First-principles data

When Ir2ZnSi (Cmcm) is calculated with r2SCAN, the plasma frequency is 5.43 eV, the rms Fermi velocity is 5.91 ×10⁵ m/s, the resistivity times mean free path is 11.1 ×10⁻¹⁶ Ω m², the lowest plasma frequency is 2.88 eV, the highest plasma frequency is 6.43 eV and the resistivity times mean free path along best axis is 7.79 ×10⁻¹⁶ Ω m².

When monoclinic intermetallic Pd5Cu2Ag5 (C2/m) is calculated with r2SCAN, the states at the Fermi level is 0.32 per eV per atom.

We ran r2SCAN on hexagonal strontium gold aluminum germanide (Sr3AuAl3Ge2) (P-62m) and found that its colour CIELAB (L*) is 81, its colour CIELAB (a*) is -2, its colour CIELAB (b*) is 5 and its colour CIELAB (C*) is 6.

We ran r2SCAN on ZrRhCu (Cmcm) and found that its states at the Fermi level is 0.64 per eV per atom.

When YCuTe2 (P3m1) is calculated with r2SCAN+rVV10, the band centre from the valence band top (filled shells, Te 5p) is -3.01 eV.

When rhombohedral Ca1 La1 P1 S1 (R3m) is calculated with r2SCAN+rVV10 shifted to the HSE06 gap, the calculated onset above band gap is 0.38 eV, the onset of direct absorption at 10 per μm is 2.10 eV, the direct absorption at 589 nm is 10 per μm and the efficiency of an ideal solar cell 0.5 μm thick by direct absorption is 19.5 %.

When monoclinic C3H6N6O (P2_1/c) is calculated with r2SCAN+rVV10, the field gradient Vzz (O) is -22.7 ×10²¹ V/m², the field gradient's asymmetry (O) is 0.36, the quadrupole coupling size (O) is 14.1 MHz and the highest NQR line (O) is 4.12 MHz.

When orthorhombic intermetallic Pd3Ag3Au2 (Pmmm) is calculated with r2SCAN, the states at the Fermi level per eV per atom of its element (Pd 4d) is 0.40, the states at the Fermi level per eV per atom of its element (Ag 4d) is 0.048 and the states at the Fermi level per eV per atom of its element (Au 5d) is 0.090.